We ran HSE06+D3 on Ag3CuTeS (P21) and found that its bulk modulus in HSE06 is 64 GPa, its shear modulus in HSE06 is 18 GPa, its Young's modulus in HSE06 is 50 GPa, its mean sound speed is 1.7 km/s and its shear modulus of the softest plane and direction is 13.0 GPa.